{"compound": "intermetallic LaV₂Al₂₀", "space_group": "Fd3̄m", "observed": "Debye temperature 510 K (calorimetric, approximate value, specific heat)", "method": "BLYP", "longitudinal velocity of sound [km/s]": 6.51, "shear wave velocity [km/s]": 3.83, "Debye temperature [K]": 486}
{"compound": "CaMgSi (calcium magnesium silicide)", "space_group": "Pnma", "method": "AM05", "longitudinal velocity of sound [km/s]": 6.88, "shear wave velocity [km/s]": 4.27, "Debye temperature [K]": 497}